Computed values

Calculations on orthorhombic SnS in #62 (under uniaxial strain of +1% in the [001] direction) with rev-vdW-DF2 yield a CBM effective mass of 0.21 m₀. Experimentally, unstrained SnS (orthorhombic, Pnma) has an electron mass of 0.45 m_e (density-of-states).
Calculations on ordered W0.5Mo0.5S2 in #6 (+0.75% isotropic strain within the (001) plane) with DFT (LDA) (remark: doubtful) yield a CBM effective mass of 0.63 m₀.
Calculations on BAl2P2As in #44 with DFT (PBEsol) (remark: doubtful) yield a CBM effective mass of 0.33 m₀.
With DFT (r2SCAN), we obtain for BaMoS4 in I41/a (-1% uniaxial strain along [001]) a CBM effective mass of 1.23 m₀.
With DFT (PBE), we obtain for ordered Cd0.25Hg0.25Zn0.5S in #156 (-1% isotropic strain within the (0001) plane) a CBM effective mass of 0.11 m₀.
With DFT (PBE), we obtain for high quartz (SiO2) (under uniaxial strain of +1% in the [0001] direction) a CBM effective mass of 0.52 m₀. As measured, SiO2 (amorphous) has an electron mass of 0.5 m_e (film, tunnelling effective mass, thermally grown thin oxide, Fowler-Nordheim tunnelling).
With DFT (PBE), we obtain for ordered Sn0.75Ge0.25O2 in #12 (under uniaxial strain of -2.4% in the [010] direction) a CBM effective mass of 0.21 m₀.
With DFT (PBE), we obtain for WO3 in #1 (-1.5% isotropic strain within the (001) plane) (remark: doubtful) a CBM effective mass of 2.30 m₀. Experiment gives unstrained WO3 (P21/c) an electron mass of 0.9 m_e (298 K, approximate value).
Calculations on ZrSiO4 in #216 (at the lattice parameters of GeSiO4) with PW91 yield a CBM effective mass of 0.65 m₀.
With DFT (r2SCAN), we obtain for spinel CdY2Se4 in #227 ([110], [001] shear strain component = +2.25%) a CBM effective mass of 0.20 m₀.
With GFN1-xTB (tight binding), we obtain for ordered MoS0.5Se1.5 in #156 (remark: doubtful: it relaxed to a cell whose proportions differ from the given one's by over 8%) a CBM effective mass of 0.90 m₀.
Calculations on ordered Sn0.125Ge0.875Se in #8 (+1.6% isotropic strain within the (001) plane) with DFT (LDA) (remark: doubtful) yield a CBM effective mass of 0.20 m₀.
Calculations on Si6GeC5 in P31m (-1.5% uniaxial strain along [11-20]) with DFT (PBE) yield a CBM effective mass of 0.32 m₀.
Calculations on Ag2MnGeS4 in I-42m with DFT (PBEsol) (remark: not the ground state) yield a CBM effective mass of 0.14 m₀.
Calculations on dolomite-type Mg0.5Cd0.5CO3 with PBE+D3(BJ) yield a CBM effective mass of 0.90 m₀.
With DFT (LDA), we obtain for AlN in #194 a CBM effective mass of 0.29 m₀.
With revTPSS, we obtain for NaLi7O4 in Cm (-0.5% biaxial strain in the (010) plane) a CBM effective mass of 0.61 m₀.
With DFT (LDA), we obtain for ordered W0.5Mo0.5SeTe in #156 (remark: doubtful: the k-points may have missed a band edge, or a crossing of bands) a CBM effective mass of 0.53 m₀.
Calculations on PbTiO2S in #99 with DFT (r2SCAN) (remark: doubtful) yield a CBM effective mass of 0.94 m₀.
With DFT (r2SCAN), we obtain for Pb2SiSe4 in P21/c (-1.5% biaxial strain in the (001) plane) a CBM effective mass of 0.48 m₀.
With DFT (PBE), we obtain for zircon-type CaCrO4 (-0.75% isotropic strain within the (001) plane) a CBM effective mass of 1.39 m₀.
With PBE+D3(BJ), we obtain for In6TeSe2S3 in Cm (-1.2% uniaxial strain along [100]) a CBM effective mass of 0.10 m₀.
With DFT (PBEsol), we obtain for γ-MgH2 in Pbcn a CBM effective mass of 0.51 m₀.
Calculations on monoclinic GaAlO3 ([001], [010] shear strain component = +2.25%) with DFT (LDA) yield a CBM effective mass of 0.34 m₀.